crystal  symmetry  system  method  remark  result  measured
γ-gallium(II) selenide  -  substitutional ruthenium impurity at the selenium site (site 2 of 2), 1/14 substitution  HSE06  -  calculated highest occupied to lowest unoccupied eigenvalue gap 0.788 eV; total spin moment per cell 2 μ_B; highest spin moment of any atom 1.762 μ_B  -
RuNbP(001) slab  Pnma  14.3 Å thick layer  HSE06  doubtful: it includes the strain energy of another functional's geometry  E_surf 2.98 J/m²  -
Zn3RhCa2  -  (10-10)-cut slab, thickness: approx. 9 Å, indexing: ordered cell  HSE06  -  electronic density of states near the Fermi level (within about 0.2 eV) 0.434 states/eV per atom  -
Ti5Si2Bi  Fmmm  Pb substituting for Si, 1 in 8  LDA  doubtful: it includes the strain energy of another functional's geometry  ΔE_sub 2.41 eV  -
LaSeCl  Pnma  neutral chlorine self-interstitial, 24-site supercell, all Δμ = 0 relative to the elemental phases  MACE-MPA-0+D3(BJ) (machine-learned potential)  -  defect formation energy 0.78 eV  -
Y5As3  P-31m  substitutional lead impurity at the arsenic site, 1/18 substitution  vdW-DF3-opt1  -  electronic density of states near the Fermi level (within about 0.4 eV) 0.738 states/eV per atom  -
TiSrP2O8  C2/c  substitutional arsenic impurity at the phosphorus site, 1/8 substitution  revPBE0  doubtful: the cell isn't fully relaxed  calculated maximum bandgap in the neighbourhood of the Fermi energy 5.327 eV; calculated highest occupied to lowest unoccupied eigenvalue gap 5.327 eV  undoped TiSrP2O8 (phase not stated): optical gap = 3.6 eV (UV absorption edge, UV-Vis absorption)
Zn4Y3Sr  P4/mmm  substitutional zirconium impurity at the strontium site, 1/4 substitution  PBEsol  -  electronic density of states near the Fermi level (within about 0.4 eV) 0.823 states/eV per atom  -